Simulation summary

*CH3OH → *CH3O + *H on C6H6*-precovered Mo(110), 1.7 C6H6* nm⁻², slab cell with a surface area of 1.75 nm² by optB88-vdW//rev-vdW-DF2 (remark: the same calculation in rev-vdW-DF2 missed its lab check on clean surfaces' barriers; the clean surface's cell may differ in width) => coverage-induced shift of the transition-state energy from its clean-surface value, both relative to the gas phase 0.12 eV